{"formula": "NbZn2Mg", "sg": "P4/mmm", "xc": "r²SCAN", "bulk resistivity × MFP, basal plane [10⁻¹⁶ Ω m²]": 15.59, "ρλ along the c-axis [10⁻¹⁶ Ω m²]": 14.11}
{"formula": "Sc2CdO4", "sg": "R3m", "xc": "r²SCAN-L", "orientationally averaged effective hole mass (harmonic average) [mₑ]": 1.603}
{"formula": "Mg4Cu3AgAl4", "sg": "P2/m", "xc": "r²SCAN", "mean bond length at the Cu site for 12-fold coordination [Å]": 2.793, "mean bond length at the Ag site for 12-fold coordination [Å]": 2.828}
{"formula": "SrCaPd2Zn", "sg": "Imm2, #44", "xc": "GGA-PBEsol", "lowest Γ-point phonon frequency excluding acoustic modes (imaginary reported as negative) [cm^-1]": 89.07}
{"formula": "Cs2RbPF6", "sg": "Fm-3m, #225", "case": "lattice fixed to that of Cs2RbAsF6", "xc": "r²SCAN", "lowest Γ-point phonon frequency excluding acoustic modes (imaginary reported as negative) [cm^-1]": -216.1, "one-third of the trace of the high-frequency dielectric tensor": 2.407, "direction-averaged n(0)": 1.551, "birefringence (n_e − n_o)": 0.000}
{"formula": "Rb2La2SSe3", "sg": "P3m1, #156", "xc": "GGA-PBEsol", "remark": "without LO-TO splitting", "highest phonon wavenumber at q = 0 (without LO–TO splitting) [cm^-1]": 229}
{"formula": "Zr3IrNi2Zn3", "sg": "P-62m, #189", "xc": "MACE-MPA-0 (machine-learned potential)", "G_Hill [GPa]": 45.32, "VRH Young's modulus [GPa]": 122.4, "elastic modulus C11 [GPa]": 198.9, "elastic modulus C12 [GPa]": 98.98, "elastic modulus C13 [GPa]": 121.0, "elastic modulus C33 [GPa]": 152.6}
{"formula": "BaSrCa2P2O", "sg": "I4mm, #107", "case": "uniaxial [001] strain of -1%", "xc": "HISS", "mean atomic volume [A^3/atom]": 24}
{"formula": "Ta6Mn4CoPd", "sg": "I4/mmm, #139", "xc": "r²SCAN", "lowest Γ-point phonon frequency excluding acoustic modes (imaginary reported as negative) [cm^-1]": 70.84}
{"formula": "Zn4As2IBr", "sg": "I-4", "case": "+1.6% biaxial strain in the (100) plane", "xc": "r²SCAN", "lowest Γ-point phonon frequency excluding acoustic modes (imaginary reported as negative) [cm^-1]": 25.67, "one-third of the trace of the high-frequency dielectric tensor": 6.651, "direction-averaged n(0)": 2.579}
{"formula": "ordered Ta0.5Nb1.5Ni", "sg": "Amm2, #38", "case": "-2.4% biaxial strain parallel to (100)", "xc": "PET-MAD-S 1.6 (machine-learned potential)", "remark": "without LO-TO splitting", "highest phonon wavenumber at q = 0 (without LO–TO splitting) [cm^-1]": 267}
{"formula": "Y2Ag4GaSi3", "sg": "Amm2, #38", "xc": "HSEsol", "mean atomic volume [A^3/atom]": 18}
{"formula": "15R-SiC", "case": "under 5 GPa", "measured": "SiC (cubic, F-43m) at ambient pressure: smallest direct gap = 6.0 eV (300 K)", "xc": "HSE", "computed smallest valence-to-conduction band gap at the same k-point [eV]": 4.282}
{"formula": "BaSrAlNbO6", "sg": "F-43m", "xc": "OFR2", "remark": "doubtful", "orientationally averaged effective hole mass (harmonic average) [mₑ]": 1.178}
{"formula": "AlNbO4", "sg": "Cmmm", "xc": "HSE", "m_e* [mₑ]": 0.89}
{"formula": "K2TlAsCl6", "sg": "R3, #146", "xc": "r²SCAN", "m_e* [mₑ]": 0.58}
{"formula": "CuF3", "sg": "C2/m", "case": "-2.4% biaxial strain in the (001) plane", "xc": "r²SCAN+D3(BJ)", "remark": "without LO-TO splitting", "highest phonon wavenumber at q = 0 (without LO–TO splitting) [cm^-1]": 531}
{"formula": "W2RhCo", "sg": "I4/mmm, #139", "xc": "MACE-MPA-0 (machine-learned potential)", "remark": "without LO-TO splitting", "highest phonon wavenumber at q = 0 (without LO–TO splitting) [cm^-1]": 209}
{"formula": "Hf3Zn", "sg": "Pm-3m, #221", "xc": "HSE", "bulk modulus B [GPa]": 102}
{"formula": "ilmenite-type MgTiO3", "case": "uniaxial [0001] strain of -4.5%", "xc": "vdW-DF-cx", "E_strain [meV/atom]": 15.33, "σ_uniaxial (tensile > 0) [GPa]": -10.26}
{"formula": "Cd3STe2", "sg": "Imm2, #44", "xc": "Stillinger-Weber (force field)", "mean atomic volume [A^3/atom]": 31}
{"formula": "MgPtAl5", "sg": "P4/mmm, #123", "xc": "HISS", "computed energy band gap [eV]": 0.0}
{"formula": "ZrSn", "sg": "P4/mmm, #123", "xc": "r²SCAN", "mean atomic volume [A^3/atom]": 22}
{"formula": "Ca3BPO3", "sg": "P63/mmc, #194", "xc": "r²SCAN", "remark": "without LO-TO splitting", "highest phonon wavenumber at q = 0 (without LO–TO splitting) [cm^-1]": 1308}
{"formula": "HfNi2P2", "sg": "P-3m1", "xc": "GGA-PBEsol", "mean atomic volume [A^3/atom]": 14}
{"formula": "HfTiNb2Ge2", "sg": "I4mm, #107", "xc": "PET-MAD-S 1.6 (machine-learned potential)", "formation enthalpy [eV/atom]": -0.6}
{"formula": "KRuO3", "sg": "P4/mmm, #123", "xc": "optB86b-vdW", "density of electronic states g(E) within roughly 0.2 eV on either side of the Fermi level [states/eV per atom]": 0.781}
{"formula": "InAl2GaAs2Sb2", "sg": "Pm, #6", "case": "-0.75% biaxial strain parallel to (010)", "xc": "r²SCAN", "lowest Γ-point phonon frequency excluding acoustic modes (imaginary reported as negative) [cm^-1]": 43.13}
{"formula": "Mo3S4SeTe", "sg": "Cm, #8", "xc": "GFN1-xTB (tight binding)", "remark": "doubtful: it relaxed to a cell whose proportions differ from the given one's by over 8%", "lowest Γ-point phonon frequency excluding acoustic modes (imaginary reported as negative) [cm^-1]": 79.26}
{"formula": "Al5P2As2Bi", "sg": "R3m, #160", "case": "-0.5% biaxial strain parallel to (0001)", "xc": "r²SCAN", "remark": "without LO-TO splitting", "highest phonon wavenumber at q = 0 (without LO–TO splitting) [cm^-1]": 442}
{"formula": "BiSbF6", "sg": "Amm2, #38", "xc": "HSE", "computed energy band gap [eV]": 5.7}
{"formula": "K2MgH3F", "sg": "Immm", "case": "+2% biaxial strain in the (001) plane, other dimensions held", "xc": "GGA-PBEsol", "computed energy band gap [eV]": 3.4}